First-principles data

the gas-phase reaction TaCl → Ta + Cl
functional: a collision-limit estimate on ωB97M-V//PBE0-D3(BJ)
remark: not checked against measurements; spin-orbit coupling is treated only roughly; a ground state's spin is unsure; the program warned about an electronic state
upper limit of log10 k∞ (k∞ in s⁻¹) at 200 °C: -29.7
upper limit of log10 k∞ (k∞ in s⁻¹) at 300 °C: -22.0
upper limit of log10 k∞ (k∞ in s⁻¹) at 400 °C: -16.5